Formula & Symmetry & Functional & Result \\
\hline
KSb3O4Cl2 & Amm2 & r2SCAN shifted to the HSE06 gap & zero-frequency electronic refractive index 2.16; high-frequency dielectric constant ε∞ 4.66; refractive index n (λ = 589 nm) 2.25; long-wavelength refractive-index anisotropy 0.155; 589 nm birefringence 0.170; Abbe number 17 \\
Cs2CaGeI6 & P4/mmm & r2SCAN+rVV10 shifted to the HSE06 gap & zero-frequency electronic refractive index 2.32; high-frequency dielectric constant ε∞ 5.37; refractive index n (λ = 589 nm) 2.64; long-wavelength refractive-index anisotropy 0.283; 589 nm birefringence 0.553; photon energy at which the direct absorption coefficient reaches 1 μm⁻¹ 1.61 eV \\
Li2MgHfSe4 & P2/m & r2SCAN shifted to the HSE06 gap & zero-frequency electronic refractive index 2.64; high-frequency dielectric constant ε∞ 6.98; refractive index n (λ = 589 nm) 2.74; long-wavelength refractive-index anisotropy 0.227; 589 nm birefringence 0.388; photon energy at which the direct absorption coefficient reaches 1 μm⁻¹ 1.61 eV \\
Na2HgF4 & I41/amd & r2SCAN shifted to the HSE06 gap & zero-frequency electronic refractive index 1.54; high-frequency dielectric constant ε∞ 2.36; refractive index n (λ = 589 nm) 1.55; long-wavelength refractive-index anisotropy 0.041; 589 nm birefringence 0.046; Abbe number 43 \\
FeTa2S6 & Cm & r2SCAN+rVV10 shifted to the HSE06 gap & zero-frequency electronic refractive index 3.31; high-frequency dielectric constant ε∞ 11.0; refractive index n (λ = 589 nm) 4.24; long-wavelength refractive-index anisotropy 0.626; 589 nm birefringence 1.362; photon energy at which the direct absorption coefficient reaches 1 μm⁻¹ 2.16 eV \\
CsHgRuBr6 & C2 & r2SCAN+rVV10 shifted to the HSE06 gap & zero-frequency electronic refractive index 2.03; high-frequency dielectric constant ε∞ 4.10; refractive index n (λ = 589 nm) 1.95; long-wavelength refractive-index anisotropy 0.225; 589 nm birefringence 0.561; photon energy at which the direct absorption coefficient reaches 1 μm⁻¹ 1.81 eV \\
Ca2OsIO6 & C2/m & r2SCAN shifted to the HSE06 gap & zero-frequency electronic refractive index 2.73; high-frequency dielectric constant ε∞ 7.45; refractive index n (λ = 589 nm) 2.24; long-wavelength refractive-index anisotropy 0.842; 589 nm birefringence 1.026; photon energy at which the direct absorption coefficient reaches 1 μm⁻¹ 1.30 eV \\
Sn3Te2Cl2 & C2/m & r2SCAN+rVV10 shifted to the HSE06 gap & zero-frequency electronic refractive index 3.59; high-frequency dielectric constant ε∞ 12.9; refractive index n (λ = 589 nm) 4.25; long-wavelength refractive-index anisotropy 1.324; 589 nm birefringence 1.993; photon energy at which the direct absorption coefficient reaches 1 μm⁻¹ 1.13 eV \\
CsErSnI6 & P312 & r2SCAN+rVV10 shifted to the HSE06 gap & zero-frequency electronic refractive index 2.06; high-frequency dielectric constant ε∞ 4.24; refractive index n (λ = 589 nm) 2.18; long-wavelength refractive-index anisotropy 0.065; 589 nm birefringence 0.101; Abbe number 11 \\
BaScBSe4 & P21/m & r2SCAN shifted to the HSE06 gap & zero-frequency electronic refractive index 2.58; high-frequency dielectric constant ε∞ 6.66; refractive index n (λ = 589 nm) 2.84; long-wavelength refractive-index anisotropy 0.106; 589 nm birefringence 0.201; photon energy at which the direct absorption coefficient reaches 1 μm⁻¹ 2.30 eV \\
K2Ag2SiS4 & Fddd & r2SCAN shifted to the HSE06 gap & zero-frequency electronic refractive index 2.13; high-frequency dielectric constant ε∞ 4.54; refractive index n (λ = 589 nm) 2.22; long-wavelength refractive-index anisotropy 0.066; 589 nm birefringence 0.073; Abbe number 18 \\
WCl5 & C2/m & r2SCAN+U+rVV10 shifted to the HSE06 gap & zero-frequency electronic refractive index 2.22; high-frequency dielectric constant ε∞ 4.94; refractive index n (λ = 589 nm) 2.32; long-wavelength refractive-index anisotropy 0.127; 589 nm birefringence 0.192; photon energy at which the direct absorption coefficient reaches 1 μm⁻¹ 1.56 eV \\